{"formula": "Cs2Hg3S4", "sg": "Ibam", "xc": "r2SCAN+rVV10", "G [GPa]": 12.7, "Young's modulus [GPa]": 33.0, "Poisson's ratio": 0.30, "theoretical density [g cm⁻³]": 6.33, "bulk modulus (K) [GPa]": 27.9, "A^U": 0.35}
{"formula": "Co2V2O5(SeO3)2", "sg": "P21/m", "xc": "r2SCAN+U", "G [GPa]": 37.7, "Young's modulus [GPa]": 94.3, "Poisson's ratio": 0.25, "theoretical density [g cm⁻³]": 4.14, "bulk modulus (K) [GPa]": 59.9, "A^U": 0.50}
{"formula": "Y2HfAl9", "sg": "P4/mmm", "xc": "r2SCAN", "G [GPa]": 70.8, "Young's modulus [GPa]": 169, "Poisson's ratio": 0.19, "theoretical density [g cm⁻³]": 4.54, "bulk modulus (K) [GPa]": 90.8, "A^U": 0.00}
{"formula": "CaNi3Al2", "sg": "P6/mmm", "xc": "r2SCAN", "G [GPa]": 71.5, "Young's modulus [GPa]": 178, "Poisson's ratio": 0.24, "theoretical density [g cm⁻³]": 5.02, "bulk modulus (K) [GPa]": 114, "A^U": 0.06}
{"formula": "Cu2GeSe2S", "sg": "Cmc21", "xc": "r2SCAN", "G [GPa]": 31.8, "Young's modulus [GPa]": 83.0, "Poisson's ratio": 0.31, "theoretical density [g cm⁻³]": 5.29, "bulk modulus (K) [GPa]": 71.0, "A^U": 0.34}
{"formula": "NbCoIr2", "sg": "Cmcm", "xc": "r2SCAN", "G [GPa]": 142, "Young's modulus [GPa]": 365, "Poisson's ratio": 0.28, "theoretical density [g cm⁻³]": 15.8, "bulk modulus (K) [GPa]": 276, "A^U": 0.12}
{"formula": "C20H20Cl2N4PtS4", "sg": "P-1", "xc": "r2SCAN+rVV10", "G [GPa]": 4.2, "Young's modulus [GPa]": 11.3, "Poisson's ratio": 0.34, "theoretical density [g cm⁻³]": 1.99, "bulk modulus (K) [GPa]": 11.4, "A^U": 6.9}
{"formula": "LaRuRh2B", "sg": "P4/mmm", "xc": "r2SCAN", "G [GPa]": 80.0, "Young's modulus [GPa]": 209, "Poisson's ratio": 0.31, "theoretical density [g cm⁻³]": 9.83, "bulk modulus (K) [GPa]": 180, "A^U": 0.51}
{"formula": "SrCaPtAg", "sg": "Amm2", "xc": "r2SCAN", "G [GPa]": 21.9, "Young's modulus [GPa]": 57.0, "Poisson's ratio": 0.30, "theoretical density [g cm⁻³]": 6.75, "bulk modulus (K) [GPa]": 47.2, "A^U": 0.32}
{"formula": "Ti3NbAl2", "sg": "P-3m1", "xc": "r2SCAN", "G [GPa]": 68.4, "Young's modulus [GPa]": 175, "Poisson's ratio": 0.28, "theoretical density [g cm⁻³]": 4.85, "bulk modulus (K) [GPa]": 129, "A^U": 0.06}
{"formula": "GeSbS", "sg": "Pnna", "xc": "r2SCAN+rVV10", "G [GPa]": 11.0, "Young's modulus [GPa]": 28.2, "Poisson's ratio": 0.28, "theoretical density [g cm⁻³]": 4.34, "bulk modulus (K) [GPa]": 15.8, "A^U": 4.5}
{"formula": "Ti5SnN", "sg": "Immm", "xc": "r2SCAN", "G [GPa]": 83.8, "Young's modulus [GPa]": 209, "Poisson's ratio": 0.25, "theoretical density [g cm⁻³]": 5.75, "bulk modulus (K) [GPa]": 137, "A^U": 0.34}
{"formula": "MgMo6S8", "sg": "R-3", "xc": "r2SCAN", "G [GPa]": 20.2, "Young's modulus [GPa]": 55.4, "Poisson's ratio": 0.37, "theoretical density [g cm⁻³]": 5.20, "bulk modulus (K) [GPa]": 68.1, "A^U": 7.1}
{"formula": "Hf5Ru4Cu", "sg": "P4/mmm", "xc": "r2SCAN", "G [GPa]": 93.5, "Young's modulus [GPa]": 241, "Poisson's ratio": 0.29, "theoretical density [g cm⁻³]": 13.4, "bulk modulus (K) [GPa]": 189, "A^U": 0.17}
{"formula": "TaCu", "sg": "P4/nmm", "xc": "r2SCAN", "G [GPa]": 39.4, "Young's modulus [GPa]": 110, "Poisson's ratio": 0.40, "theoretical density [g cm⁻³]": 13.7, "bulk modulus (K) [GPa]": 186, "A^U": 3.2}
{"formula": "Ti4In", "sg": "Immm", "xc": "r2SCAN", "G [GPa]": 44.2, "Young's modulus [GPa]": 117, "Poisson's ratio": 0.32, "theoretical density [g cm⁻³]": 5.57, "bulk modulus (K) [GPa]": 106, "A^U": 6.0}
{"formula": "EuIn2P2", "sg": "P63/mmc", "xc": "r2SCAN+rVV10", "G [GPa]": 37.1, "Young's modulus [GPa]": 92.5, "Poisson's ratio": 0.25, "theoretical density [g cm⁻³]": 5.84, "bulk modulus (K) [GPa]": 60.6, "A^U": 0.03, "experimental value": "density 5.799 g/cm³ (hexagonal, single crystal, 90 K, X-ray density from lattice parameters)"}
{"formula": "Y2PdAgGa4", "sg": "Amm2", "xc": "r2SCAN", "G [GPa]": 57.6, "Young's modulus [GPa]": 144, "Poisson's ratio": 0.25, "theoretical density [g cm⁻³]": 7.43, "bulk modulus (K) [GPa]": 97.1, "A^U": 0.29}
{"formula": "BaCa2Pd9", "sg": "R-3m", "xc": "r2SCAN", "G [GPa]": 37.4, "Young's modulus [GPa]": 101, "Poisson's ratio": 0.35, "theoretical density [g cm⁻³]": 8.58, "bulk modulus (K) [GPa]": 109, "A^U": 0.33}
{"formula": "Y4CuAu3", "sg": "Pmm2", "xc": "r2SCAN", "G [GPa]": 14.2, "Young's modulus [GPa]": 40.3, "Poisson's ratio": 0.42, "theoretical density [g cm⁻³]": 9.00, "bulk modulus (K) [GPa]": 83.7, "A^U": 27}
{"formula": "Ti2V2O7", "sg": "P1", "xc": "r2SCAN+U", "G [GPa]": 54.4, "Young's modulus [GPa]": 142, "Poisson's ratio": 0.31, "theoretical density [g cm⁻³]": 3.86, "bulk modulus (K) [GPa]": 116, "A^U": 0.83}
{"formula": "Sc4In3Ga", "sg": "P4/mmm", "xc": "r2SCAN", "G [GPa]": 40.9, "Young's modulus [GPa]": 104, "Poisson's ratio": 0.27, "theoretical density [g cm⁻³]": 5.77, "bulk modulus (K) [GPa]": 74.1, "A^U": 1.1}
{"formula": "LaNiCuP2", "sg": "I-4m2", "xc": "r2SCAN", "G [GPa]": 47.5, "Young's modulus [GPa]": 124, "Poisson's ratio": 0.31, "theoretical density [g cm⁻³]": 6.51, "bulk modulus (K) [GPa]": 104, "A^U": 1.0}
{"formula": "La6MgGa", "sg": "I4/mmm", "xc": "r2SCAN", "G [GPa]": 17.3, "Young's modulus [GPa]": 43.8, "Poisson's ratio": 0.26, "theoretical density [g cm⁻³]": 5.69, "bulk modulus (K) [GPa]": 30.9, "A^U": 2.9}